Simulation summary

WC gives the (010) surface of CuRh5 in C2/m, No. 12 (3.8 Å film) a work function of 4.92 eV.

DFT (PBEsol) gives the (010) surface of ordered Sb2Se1.5Te1.5 in Immm, No. 71 (6.0 Å film) a work function of 4.04 eV.

DFT (LDA) gives a 2D slab of MoSe4Ti a work function of 5.90 eV.

DFT (r2SCAN) predicts that the (100) surface of Ga5HfMg2 in I4/mmm, No. 139 (8.0 Å film) has a work function of 4.13 eV.